Calculated properties

DFT (r2SCAN) run on a-InGaZnO4 cooled at a rate of 270 × 10¹² K/s, Zn atom (bonded to 5 O; 3.68 Å from the defect) at interstitial H (charge +1; as a hydroxyl; nearest metals Zn at 2.5 Å, Zn at 2.5 Å, In at 2.7 Å, Ga at 3.0 Å and Ga at 3.0 Å) (remark: not checked against measurements; a learned potential made the glass; without the cell's charged background, about 0.2 eV higher per unit of positive charge; with the core hole its sign may differ) finished: ΔE_B(Zn 1s, initial state) with respect to the pristine-film Zn average = 0.13 eV, initial-state chemical shift of the Zn 1s XPS binding energy from the same atom's defect-free value = 0.08 eV